Calculated properties

At the r2SCAN on r2SCAN+rVV10 geometries level, a Pca2_1 ZrO₂ (011) slab in vacuum (8 cation layers) (polar axis c, with 3 HCl taken up on each face per 38 Å² cell) (remark: not checked against measurements) shows a bulk energy of the parent phase with respect to monoclinic P21/c bulk of 50.0 meV per cation.
At the LDA on r2SCAN+rVV10 geometries level, a free-standing (011) film of 8 cation layers cut from polar orthorhombic (Pca21) HfO2 (polar axis c, with 3 H2O taken up on each face per 37 Å² cell) (remark: not checked against measurements) shows a bulk energy of the parent phase with respect to monoclinic P21/c bulk of 48.6 meV per cation.
According to LDA on r2SCAN+rVV10 geometries, a freestanding (001)-oriented tetragonal Hf₀.₅Zr₀.₅O₂ (P42/nmc) thin film with a thickness of 6 cation layers (indexed on a 3.6 × 3.6 × 5.2 Å cell, Hf and Zr in alternate planes, 2×1 cell, bare) (remark: not checked against measurements) has a bulk energy of the parent phase with respect to monoclinic P21/c bulk of 84.5 meV per cation.